Calculations on TiTaSi4 (space group Amm2) with r²SCAN yield a DOS near E_F (about ±0.2 eV) of 0.404 states/eV per atom.
Calculations on wurtzite cadmium telluride(10-10) surface (space group P63mc) (12.1 Å film) with GGA-PBE yield a conduction band minimum below the vacuum level of 4.11 eV. In experiments on CdTe (zinc blende, F-43m), the electron affinity is 4.3 eV.
With GGA-PBE, we obtain for ordered CsCd0.5Hg0.5Cl3 (space group Fm-3m) a crystallographic density D_x of 4.255 g/cm3, a mean nearest-neighbour distance of 2.891 Å, a lattice parameter a of 10.73 Å, a Cd–neighbour distance averaged over the 6 closest atoms of 2.659 Å and a Hg–neighbour distance averaged over the 6 closest atoms of 2.706 Å.
With GGA-PBEsol, we obtain for N incorporated on the C sublattice (site 3 of 5) in Si6C5Ge (space group P1) (1 in 10) a DOS near E_F (about ±0.4 eV) of 0.121 states/eV per atom.
With GGA-PBEsol, we obtain for the (110) surface of TaTiRu2 (space group P4/mmm) (8.7 Å film) (remark: doubtful) a DOS near E_F (about ±0.2 eV) of 0.718 states/eV per atom.
Calculations on the (11-20) surface of Al2PSb (space group R3m) (6.2 Å film) with r2SCAN+D3(BJ) yield a conduction band minimum below the vacuum level of 4.97 eV.
Calculations on TiNbHfGeO8 (space group P222) with AM05 (remark: doubtful: it includes the strain energy of another functional's geometry) yield an E_mix (ref. HfNbTi2O8 and HfNbGe2O8, both P422) of -26.37 meV per atom.
Calculations on NiAs-type chromium monotelluride(10-10) surface (space group P63/mmc) (7.0 Å film) with DFT-LDA (remark: doubtful: it includes the strain energy of another functional's geometry) yield a surface energy per unit area of 0.68 J/m^2.